Computed values

a-InGaZnO4 at a low density of 5.24 g/cm³, In atom (neighbours O at 2.04, 2.09, 2.16, 2.21, 2.38 and 2.43 Å; nearest metal Ga at 3.07 Å), defect-free, quenched sample 7 by LAK ΔSCF on r2SCAN geometries (remark: not checked against measurements; a learned potential made the glass) -> core-level In 3d binding-energy shift (relative to its element's mean in the defect-free film) -0.14 eV